Computed values

Crystal; Space group; System; Method; Remark; Result
Nb3B2; P4/mbm; Mn substituting for Nb (12-fold site), 4.17% Mn; r²SCAN; -; "lattice parameter along the a axis 6.170 Å; lattice parameter c 3.288 Å; average distance from the dopant site to its 12 nearest neighbors 2.667 Å; relative change in volume per atom -1.341 %"
Y10Ga3Bi3; P-62m; Zr substituting for Y (next to 3 Bi, 2 Ga and 10 Y), 1 in 20; SevenNet-0 (machine-learned potential); -; energy of substitution 0.70 eV
PdGeS3; Cmc21; sheet, 3 layers; HSE12; doubtful: the cell may not be fully relaxed; conduction band minimum below the vacuum level 4.32 eV
Fe₈Ni; I4/mmm; -; PET-OMat-S (machine-learned potential); without LO-TO splitting; maximum zone-center phonon frequency (no LO-TO splitting) 287 cm-1
BaPt₃; R3̄m; (101̄0) face, slab thickness = 5.2 Å; LDA; doubtful: it includes the strain energy of another functional's geometry; surface energy σ 1.72 J m-2
chalcopyrite copper aluminum diselenide; -; In substituting for Cu (InCu), doped with 25% indium; AM05; -; computed gap between the highest occupied and lowest unoccupied levels 0.000 eV
ScTaRuFe; F4̄3m; -; LDA; -; N(E) within ~0.2 eV of EF 0.278 states/eV per atom
Ag₈Cu; P1̄; -; PET-MAD-S 1.6 (machine-learned potential); -; bulk modulus 90 GPa
LuCd; -; (110)-oriented film, approximately 13 Å thick, with Pd on the outermost Cd sites; HISS+SOC; -; computed VBM–CBM gap 0.00 eV
CaMgCu; P4/nmm; (100) face, slab thickness = 8.5 Å; SG4; -; workfunction 3.18 eV
Zr₆NiGa₂; P6̄2m; neutral native Ga interstitial (Gaᵢ), periodic cell with 27 atoms; r²SCAN; -; maximum host-atom displacement Δr_max 0.712 Å
tetragonal diiron boride; -; C substituting for B (CB), 1 out of 8; r²SCAN; -; "lattice parameter along the a axis 5.062 Å; lattice parameter c 4.268 Å; average distance from the dopant site to its 10 nearest neighbors 2.171 Å; relative change in volume per atom -0.371 %"
MgBe₂N₂; P3̄m1; (101̄1) face, slab thickness = 6.8 Å; PBEsol; -; ionization potential (IP) 4.18 eV
manganese gallium nitride; R3̄m; O substituting for N (ON), 1 out of 7; PBEsol; -; "lattice parameter along the a axis 5.267 Å; lattice parameter c 6.450 Å; average distance from the dopant site to its 6 nearest neighbors 1.875 Å; relative change in volume per atom 0.144 %"
Ta2W2S7Se; Cm; -; rVV10; -; N(E) within ~0.4 eV of EF 0.331 states/eV per atom
BaScP; P4/nmm; neutral Sc on the Ba site (ScBa), periodic cell with 24 atoms; HISS; -; N(E) within ~0.4 eV of EF 0.555 states/eV per atom